r2SCAN meta-GGA predicts that N at the Σ7 (321)[-111] symmetric tilt grain boundary in fcc Cu (one solute atom per 0.96 nm²) (remark: not checked against measurements) has an interstitial-solute surface segregation energy, bulk Cu reference, as-cleaved solute position (negative for favorable segregation) of -0.94 eV.
HSE06-D3(BJ)//r2SCAN+rVV10 predicts that the ligand transfer F* + BCl3 → Cl* + BFCl2, which hands Cl to a top Ga atom (originally bonded to 5 F; already with 2 Cl in place of as many F) on GaF3(01-12) at its fivefold site (2.01 nm² cell) (remark: r2SCAN+rVV10 missed its lab check on barriers; a higher saddle may lie on the way; other bonds change too) has an activation energy from the adsorbed state of 1.85 eV and an Ea,overall (largest rise from any state to a later one, incl. desorption) of 1.85 eV.
HSE06-D3(BJ)//r2SCAN+rVV10 predicts that the reaction SnH3* + H* → SnH2* + H2(g) (elimination from an adsorbed fragment; the group's H leaves with the other site's H) at the two atoms of one dimer (Ge-SnH3 and Ge-H) on otherwise hydrogen-terminated Si(001)-2×1 surface (2.36 nm² cell) (remark: not checked against measurements; the path ends above the lowest product, and the step's own rise may be far lower; the path's product lies well above the lowest) has an overall ΔE‡ including the desorption step (greatest rise from any state to any that follows it) of 1.78 eV.
r2SCAN+rVV10 predicts that the band of the symmetric Ga-C stretch of CH3 bonded to Ga (one mode per cell) at the reacting site after the step Hf-O-H* + GaMe3 → Hf-O-GaMe2* + CH4 (earlier: HfCl4 binds at O-H and loses Cl as HCl, then H2O replaces the grafted group's Cl with OH, releasing HCl (three times)) on α-cristobalite SiO2(101) with 4.9 single silanols per nm² (1.6 nm² cell) (remark: the product may have lower forms) has a mean bond distance of the stretching bonds of 1.950 Å and a Cartesian spring constant between the bonded atoms along the internuclear axis of 12.6 eV/Å².
r2SCAN molecular dynamics gives the O primary knock-on atom (PKA) in GaInO4Zn (layered, Ga/Zn-ordered structure, axes b < a < c, bonded to 3 In and 1 Zn, 182-atom cell at 0 K, kicked about 3° off [001], 60° from pointing at a bonded neighbour, on a line that passes 1.7 Å from the Zn atom 4.1 Å ahead, one trajectory after a recoil of 14.3 eV) a final PKA displacement of 3.4 Å.
RPBE//r2SCAN+rVV10 gives the reaction O-H* + O-Zr(C5H5)(NMe2)2* → (O)2Zr(C5H5)(NMe2)* + HNMe2 (later ligand exchange; following O-H* + ZrCp(NMe2)3 → O-Zr(C5H5)(NMe2)2* + HNMe2; the grafted Zr is bonded to two O of the surface) on monoclinic HfO2(-111) with hydroxyl coverages of 2.3 OH/nm² (terminal) and 2.3 OH/nm² (bridging) (1.31 nm² cell) (remark: not checked against measurements) a reaction energy including product desorption of -0.09 eV, a reaction energy to infinitely separated products (best site among those sampled) of -0.45 eV, a ΔE_rxn (adsorbed products, before desorption) of 0.40 eV and an energy required to desorb the gaseous product of -0.49 eV.
HSE06 hybrid DFT gives a tin atom occupying a zinc lattice site next to an interstitial hydrogen atom in OZn (net spin 0 μB at charge +3 and 1 μB at charge +2, in a metastable form at charge +3) (remark: one charge is never the lowest (negative U); the pair isn't bound at some charges; such values missed their lab check) a ΔE_rel at q = +3, initial geometry q = +2 of 2.05 eV.
HSE06 on r2SCAN+rVV10 geometries gives antipolar Pbca-HfO2 with 12.5% of the host cations replaced by yttrium and 3.12% of the oxygen sites left vacant to compensate (clamped to the polar phase's (001) plane at 0% biaxial strain, in its own lowest orientation, one quasi-random Hf28Y4O62 cell) (remark: not checked against measurements) a calculated energy band gap (counting any defect levels) of 5.47 eV.
r2SCAN meta-GGA predicts that a beryllium atom occupying a titanium lattice site in rhombohedral BaO3Ti (space group #160) (remark: this charge state isn't settled) has a local magnetic moment on the Be atom in charge state +1, within its PAW sphere of -0.01 Bohr magnetons.
PBEsol on HSE06 geometries predicts that C on Si's site next to interstitial C in 4H-SiC (space group P63mc) (4H polytype, charge -1, spin 1/2, on the quasi-cubic site of Si, about Cs symmetry, nucleus: C with 4 Si at 1.86 to 1.89 Å, 4.29 Å from the atom with the most spin, mean of 2 alike) has an isotropic ¹³C hyperfine coupling constant of 11.2 MHz, an anisotropic ¹³C HFC A_aniso (A∥ = A_iso + 2A_aniso) of 1.09 MHz and a spin-up minus spin-down electron count in the atom's Voronoi cell of 0.011 electrons.
binary-encounter-Bethe (BEB) theory on Hartree-Fock orbitals with an ωB97M-V threshold gives gaseous InMe2(CF3) (name: dimethyl(trifluoromethyl)indium) (remark: this method missed its lab check) a maximum total electron-impact ionization cross section of 13.7 Å².
r2SCAN on r2SCAN+rVV10 geometries predicts that a free-standing (001) slab of monoclinic (P21/c) ZrO2 with 6 cation layers (2×1 cell, bare, doped with 1 Si for Zr per 54 Å² cell, dopants in the outermost cation layer) (remark: not checked against measurements) has an energy of solution of silicon from α-cristobalite, releasing monoclinic ZrO2 of -0.671 eV per Si and a vacuum-level step change ΔΔE_vac (doped minus undoped, dopant side minus opposite side) of -0.23 eV.
r2SCAN+rVV10 gives an initially bare α-Al2O3(1-102) slab carrying 12.3 adsorbed HF per nm² (1.22 nm² cell) (remark: a rebuilt layer, which a real surface needn't reach) a vacuum-level shift ΔE_vac from the unmodified surface, with the slab-interior potential as reference of 1.28 eV.
PW6B95-D3(BJ)//ωB97X-D3(BJ) predicts that gaseous Mo(SiH3O)(acac)2(OH) (acac: acetylacetonate) (remark: the singlet is spin-contaminated, so the true gap may be twice this) has a spin-state splitting (singlet minus triplet) of 31.0 kJ/mol.
RPBE predicts that O-vacancy defect near the interface between GeO2 and Ge(001) (2.1 Å into the amorphous GeO2 from interface 1, total charge 0, reaction: Ge-Ge + HF → Ge-F + H-Ge) (remark: one path at one site in one model; the reactants have a lower arrangement; not checked against measurements) has a formation energy of the initial state from the neutral site and gas-phase HF of 0.35 eV.
r2SCAN meta-GGA predicts that an Bi atom inserted into amorphous La2O3 (mean over cells' lowest sites) (remark: not checked against measurements; a learned potential made the glass) has a transition level ε(3+/+) measured from the VBM of 1.66 eV and a transition level ε(+/−) measured from the VBM of 2.23 eV.
LAK on r2SCAN geometries predicts that an O atom (bonded to 3 In and 1 Zn; 3.29 Å from the defect) at an O vacancy (charge +2; the missing O was bonded to 3 In; nearest metals In at 2.3 Å, In at 2.5 Å, In at 3.0 Å, In at 3.6 Å and In at 3.7 Å) in amorphous ternary oxide containing indium and zinc in a mole ratio of 5 to 1 (remark: such values missed their lab check; a learned potential made the glass; includes a lasting rearrangement of the glass) has an oxygen-17 quadrupolar coupling C_Q of -1.84 MHz.
ωB97X-D3(BJ) gives the gas-phase proton-transfer reaction TaI5 + HBr → TaBrI4 + HI a S(TS) − S(separated reactants) at 298 K and 1 bar on the singlet spin surface of -146.5 J/(mol K) and a zero-point energy correction to the activation enthalpy from separated reactants (singlet pathway) of -4.9 kJ/mol.
DFT (PBEsol) predicts that the densely packed steps that alternate between A and B on the (0001) facet of Ti (space group #194) (unreconstructed, one layer high, from the vicinal (01-14) surface with terraces 5.0 Å wide, with two sorts of step in turn, for the Ti atom with 10 neighbours within 3.41 Å) has an outward displacement from the bulk position normal to the vicinal surface of -0.02 Å, an average bond length change relative to bulk of -0.5 % and an occupied d-band center relative to the Fermi level of -1.16 eV.
r2SCAN+rVV10 on rescaled rev-vdW-DF2 geometries gives subsurface interstitial N under the Mo/Si-terminated tetragonal MoSi2(110) surface (1.9 N atoms/nm², most stable site 2.15 to 4.3 Å deep) (remark: the same calculation in rev-vdW-DF2 missed its lab check on pure metals) an absorption energy of N relative to NH3(g) − 3/2 H2(g) (negative = exothermic) of 3.67 eV and an energy relative to adsorbed N of 4.13 eV.
r2SCAN meta-GGA gives a Zn atom (bonded to 4 O; 3.48 Å from the defect) at an O vacancy holding one H (charge -1; as H on metal; the missing O was bonded to 1 Ga and 2 Zn; nearest metals Zn at 1.6 Å, Ga at 1.7 Å, Zn at 2.1 Å, Zn at 3.2 Å and Ga at 3.3 Å) in amorphous In-Ga-Zn-O (In:Ga:Zn = 1:1:2) (remark: such values missed their lab check; a learned potential made the glass; it may ionize in a larger cell; metals trap two of the electrons, and in HSE06 such forms are almost never as stable as charge +1) a ⁶⁷Zn quadrupole coupling C_Q (eQV_zz/h) of 13.8 MHz and an electric-field-gradient (EFG) asymmetry η of 0.82.
PW6B95-D3(BJ)//ωB97X-D3(BJ) gives the gas-phase oxidative addition TaHCp2 + N2H4 → TaH(NH2)2Cp2 (remark: the same calculation in ωB97M-V missed its lab check on activation energies; strong spin-orbit coupling is left out) a ΔHTS (T = 298 K, triplet, step 2/2, rel. to separated reactants) of 146.2 kJ/mol.
a mean-field microkinetic model on RPBE//rev-vdW-DF2 (worse than guessing on published processes) predicts that W deposition on an W(110) substrate by thermal ALD with sequential exposures to W(C6H6)2 and then CH3CH(CH3)OH (doses: 10 Pa for 2 s then 100 Pa for 10 s, with 5 s purges) (remark: this model missed its lab check; the model has no sink for the precursor's carbon, so any that stays limits growth; no growth of W, with solid WC favoured; that may be false, as this functional puts deposition too far uphill) has a net W deposition per ALD cycle at 100 °C of 0.00 atoms/nm², a net W deposition per ALD cycle at 200 °C of 0.00 atoms/nm², a net W deposition per ALD cycle at 300 °C of 0.00 atoms/nm² and a net W deposition per ALD cycle at 400 °C of 0.0054 atoms/nm².
r2SCAN with HSE06 band edges gives a ruthenium atom occupying a bismuth lattice site in Aurivillius-phase Bi2O9SrTa2 (space group #36) (in the growth that favours it most, with chemical potentials relative to the elements of 0 eV for Ru and -0.68 eV for Bi) (remark: not checked against measurements) a defect formation energy at the valence band maximum (q = +4) of -4.75 eV, a defect formation energy at the valence band maximum (q = +3) of -3.60 eV, a defect formation energy at the valence band maximum (q = +2) of -2.24 eV, a defect formation energy at the valence band maximum (q = +1) of -0.29 eV, a defect formation energy at the valence band maximum (q = 0) of 2.12 eV and a defect formation energy at the valence band maximum (q = -1) of 5.20 eV.